DFT results

Compound; Symmetry; Theory; Remark; Energy of mixing from In2Ga2PSb3 and Al2Ga2PSb3 in the Amm2 structure [meV/atom]
ordered Al0.25In0.25Ga0.5P0.25Sb0.75; Pm, No. 6; LDA; doubtful: it includes the strain energy of another functional's geometry; 5.361